| Crystal | Space group | Functional | Remark | Heat of formation [eV/atom] | expt. |
|---|---|---|---|---|---|
| Bi2SrS4 | #166 | DFT-LDA | - | -1.1 | - |
| Al2Ga2Y3N7 | #160 | r2SCAN+SOC | doubtful: it includes the strain energy of another functional's geometry | -1.1 | - |
| zinc telluride | #194 | r2SCAN meta-GGA | - | -0.2 | ZnTe (F-43m): formation enthalpy = -28.5 kcal/mol (298 K) |
| LaHgGa | P63/mmc | HSE06 hybrid DFT | - | -0.7 | - |